Calculated properties

R-3m SrZrN2(10-14) on F-43m InP(110) was studied in r2SCAN+rVV10 with HSE06 band edges, where its valence band offset of the film with respect to the substrate equals 0.278 eV and its conduction band offset of the film with respect to the substrate equals 0.0437 eV.
P-3m1 Pr2O2Se(0001) on P213 RuSi(100) was studied in r2SCAN+rVV10 with HSE06 band edges (remark: 4f levels left out), where its valence band offset of the film with respect to the substrate equals -1.33 eV and its conduction band offset of the film with respect to the substrate equals 0.978 eV.